{"formula": "Nb3VO10", "sg": "P1", "xc": "r2SCAN", "enthalpy of mixing ΔH_mix from the Cc end members V2O5 and Nb2O5 [meV/atom]": -15.41}